Within r²SCAN, the monoclinic Au2Cu4Pt3(100) surface (C2/m) (film thickness 12.0 Å) (remark: doubtful) is found to have a density of states within about 0.2 eV of the Fermi level of 0.445 states/eV per atom.
the tetragonal CuGa4Rh3(100) surface (I4/mmm) (film thickness 4.0 Å) was studied in r²SCAN, where its density of states within about 0.2 eV of the Fermi level equals 0.478 states/eV per atom.
A two-dimensional structure of monoclinic PtTe6V2 (C2/m) (N = 2 layers) was studied in r²SCAN+D3(BJ)-ATM, where its density of states within about 0.2 eV of the Fermi level equals 0.550 states/eV per atom, its spin polarisation near the Fermi level equals 48.98 % and its largest spin moment on one atom equals 1.847 μB.
Within r²SCAN, hexagonal PTeY2 (P6_3/mmc) is found to have a density of states within about 0.2 eV of the Fermi level of 0.425 states/eV per atom.
the tetragonal GeLaPPd(100) surface (P4/nmm) (film thickness 12.5 Å) was studied in vdW-DF-cx, where its density of states within about 0.2 eV of the Fermi level equals 0.521 states/eV per atom.
Within WC, a (010)-oriented slab of AlAu2Zn2 (slab thickness of about 14 Å, indexed in the ordered cell, Au atoms nearest the surface replaced with Cu) (remark: doubtful: the cells may differ in a second way, such as a distortion that only some of them made, so their differences needn't come from the stated change) is found to have a density of states within about 0.2 eV of the Fermi level of 0.308 states/eV per atom.
Within BEEF-vdW, the tetragonal AuNiSn4(101) surface (P4/mmm) (film thickness 11.2 Å) (remark: doubtful) is found to have a density of states within about 0.2 eV of the Fermi level of 0.471 states/eV per atom.
Within rMS-RPBEl, trigonal Co2HfP2 (P-3m1) is found to have a density of states within about 0.2 eV of the Fermi level of 0.761 states/eV per atom.
Within HSE06, the tetragonal InLa2Pt2(100) surface (P4/mbm) (film thickness 11.8 Å) (remark: doubtful) is found to have a density of states within about 0.2 eV of the Fermi level of 0.441 states/eV per atom.
the hexagonal AgCuSr(11-20) surface (P-6m2) (film thickness 11.2 Å) was studied in r²SCAN, where its density of states within about 0.2 eV of the Fermi level equals 0.414 states/eV per atom.
Within r²SCAN, tetragonal AlMoN3Zr (I4mm) is found to have a density of states within about 0.2 eV of the Fermi level of 0.440 states/eV per atom.
Within PBEsol, the (10-10) surface of Y3Ni2CuAl3 (P-62m) (12.1 Å film) is found to have a density of states within about 0.2 eV of the Fermi level of 0.782 states/eV per atom.
Within HSE06, the tetragonal AlMoTaTi(110) surface (P4mm) (film thickness 11.5 Å) is found to have a density of states within about 0.2 eV of the Fermi level of 0.520 states/eV per atom.
the orthorhombic AsNiSc2(010) surface (Amm2) (film thickness 3.7 Å) was studied in PBEsol, where its density of states within about 0.2 eV of the Fermi level equals 1.141 states/eV per atom.
the orthorhombic Al2CoNi2Ti(010) surface (Cmmm) (film thickness 18.6 Å) was studied in optPBE-vdW, where its density of states within about 0.2 eV of the Fermi level equals 0.501 states/eV per atom.
the mitrofanovite Pt3Te4(11-20) surface (R-3m) (film thickness 8.0 Å) was studied in MS-B86bl, where its density of states within about 0.2 eV of the Fermi level equals 0.351 states/eV per atom.